## W2MoS4Se2, sheet
WC results
hole mass (harmonic mean over directions): 0.473 m_e

## Ga2Li2SO3 in Pc, #7
WC results
remark: doubtful
hole mass (harmonic mean over directions): 3.243 m_e

## CdTeMoO6 in P-421m, #113
optB88-vdW results
hole mass (harmonic mean over directions): 1.851 m_e

## indium oxide bromide (InOBr) in Pmmn, #59
rev-vdW-DF2 results
remark: doubtful
hole mass (harmonic mean over directions): 1.957 m_e

## NaLiTaNbO6 in R3
vdW-DF-cx results
hole mass (harmonic mean over directions): 2.496 m_e

## WSSe in P-3m1, #164
optB88-vdW results
hole mass (harmonic mean over directions): 0.735 m_e

## ordered Sn0.5Ge0.5Se in P21/m, #11, nanosheet, 1L nanosheet
LDA results
hole mass (harmonic mean over directions): 0.225 m_e

## AlGaLa2O6 in I4/m, #87
PBEsol results
hole mass (harmonic mean over directions): 1.218 m_e

## CdI2-type stannic selenide
PBE+D3(BJ) results
hole mass (harmonic mean over directions): 0.550 m_e

## ZnCd2MgTe2S2 in P1, #1
PBEsol results
hole mass (harmonic mean over directions): 0.279 m_e
energy of mixing from MgCd2ZnTe4 and MgCd2ZnS4 in the I-4 structure: 21.67 meV/atom

## NaKTeO3 in P3, #143
LDA results
hole mass (harmonic mean over directions): 1.898 m_e

## AlGa4As4Sb in Cm, #8
PBEsol results
hole mass (harmonic mean over directions): 0.088 m_e

## Au3SbS3 in R3c, #161
RPBE results
hole mass (harmonic mean over directions): 0.503 m_e

## WTeS in C2/m, #12, nanosheet, 2L
r2SCAN results
hole mass (harmonic mean over directions): 1.077 m_e

## Ag3NaGe2S6 in P1, #1
rSCAN results
remark: doubtful
hole mass (harmonic mean over directions): 3.154 m_e

## GaAl3In2Sc2O12 in R3, #146
revTPSS results
remark: doubtful
hole mass (harmonic mean over directions): 2.829 m_e

## HfGeSi4N8 in Pm, #6
PBE results
hole mass (harmonic mean over directions): 1.425 m_e

## 3R-MoSe2 in R3m, sheet, 3 layers
rVV10 results
hole mass (harmonic mean over directions): 0.947 m_e

## Bi4O4TeSe in Cmmm, #65
SCAN results
remark: doubtful: the gap is so narrow that the bands may be inverted
hole mass (harmonic mean over directions): 0.415 m_e

## Zr4O4TeS3 in R3, #146
PBE results
hole mass (harmonic mean over directions): 0.842 m_e
shear modulus (Hill average): 45.68 GPa
Young's modulus (Hill average): 121.4 GPa
highest zone-centre vibration of the computed cell: 525.9 cm⁻¹
energy of mixing from ZrOS and ZrOTe in the P213 structure: 24.69 meV/atom
Poisson's ratio (Hill average): 0.329

## AlGa2In2Y3N8 in C222, #21
PBEsol results
hole mass (harmonic mean over directions): 0.772 m_e

## ScBiSTe2 in R3m, #160, nanosheet, 1L nanosheet
r2SCAN+rVV10 results
hole mass (harmonic mean over directions): 0.536 m_e

## Mg3ZnSe3Te in P1
LDA results
remark: doubtful
hole mass (harmonic mean over directions): 0.437 m_e

## BiAsSb2S6 in Cm, #8
rVV10 results
remark: doubtful
hole mass (harmonic mean over directions): 1.600 m_e